Task: estimate the r2SCAN result for trigonal TiW₃Al₂C₂ (P3m1).
Answer: formation energy from the elements -0.3 eV atom⁻¹

Q: What does PET-OMAD-S (machine-learned potential) give for tetragonal Ge₂C (I4₁/amd)?
A: The formation energy from the elements is 0.5 eV atom⁻¹.

Task: estimate the PET-OMAD-S (machine-learned potential) result for cubic LaPb₃ (Pm3̄m).
Answer: formation energy from the elements -0.4 eV atom⁻¹
In the lab, it shows a formation enthalpy of -206 kJ/mol (AuCu3 type, 298 K, calorimetry).

Task: estimate the LDA result for chalcopyrite LiGaTe₂.
Answer: formation energy from the elements -0.6 eV atom⁻¹

Task: estimate the PBEsol result for tetragonal Cd₂HgS₂Se (I4̄m2).
Answer: formation energy from the elements -0.4 eV atom⁻¹

Task: estimate the optB88-vdW result for trigonal NbSiC₂ (P3m1).
Answer: formation energy from the elements 0.1 eV atom⁻¹

Q: What does SevenNet-0 (machine-learned potential) give for tetragonal ordered Sc₀.₅Al₀.₅N (P4/nmm)?
A: The formation energy from the elements is -1.5 eV atom⁻¹.

Task: estimate the PBEsol result for tetragonal Hf₂TaWN₂ (P4mm).
Answer: formation energy from the elements -0.6 eV atom⁻¹

Q: What does PBE give for tetragonal RuCoSi₂ (P4/mmm)?
A: The formation energy from the elements is -0.5 eV atom⁻¹.

Task: estimate the PBEsol result for ScGaAl2N4 (I-4).
Answer: formation energy from the elements -1.3 eV atom⁻¹

Q: What does LDA give for TaTiAl6 (Cmmm)?
A: The formation energy from the elements is -0.4 eV atom⁻¹.

Task: estimate the PBE result for trigonal AlB₂N₂P (P3m1).
Answer: formation energy from the elements -0.6 eV atom⁻¹

Task: estimate the PBE result for Cu3Au-type Pt₃Cd.
Answer: formation energy from the elements -0.2 eV atom⁻¹

Task: estimate the PBEsol result for InGaNSb (R3m).
Answer: formation energy from the elements 0.1 eV atom⁻¹

Q: What does PBEsol give for trigonal Pt₂Cu₃ (P3̄m1)?
A: The formation energy from the elements is 0.2 eV atom⁻¹.

Q: What does r2SCAN give for rhombohedral NaAsCO (R3m)?
A: The formation energy from the elements is -0.5 eV atom⁻¹.

Task: estimate the r2SCAN result for trigonal Hf₂TiCN₂ (P3m1).
Answer: formation energy from the elements -1.7 eV atom⁻¹

Task: estimate the PET-OMAD-S (machine-learned potential) result for monoclinic ordered CdTe₀.₂₅S₀.₇₅ (Cm).
Answer: formation energy from the elements -0.5 eV atom⁻¹

Task: estimate the PBE result for cubic CaPb₃Se₄ (Pm3̄m).
Answer: formation energy from the elements -0.9 eV atom⁻¹

Task: estimate the r2SCAN result for cubic Ti₃NbC₄ (Pm3̄m) (remark: doubtful: it includes the strain energy of another functional's geometry).
Answer: formation energy from the elements -1.0 eV atom⁻¹

Task: estimate the PET-OMat-S (machine-learned potential) result for cubic ordered Ta₀.₅Nb₀.₅Si (Fm3̄m).
Answer: formation energy from the elements -0.1 eV atom⁻¹

Q: What does SevenNet-0 (machine-learned potential) give for trigonal Ga₃NP₂ (P3m1)?
A: The formation energy from the elements is -0.2 eV atom⁻¹.

Task: estimate the PBE result for trigonal HfTa₃Al₂C₂ (P3m1).
Answer: formation energy from the elements -0.6 eV atom⁻¹

Q: What does PBEsol give for SbBN2 (P-4m2)?
A: The formation energy from the elements is 0.3 eV atom⁻¹.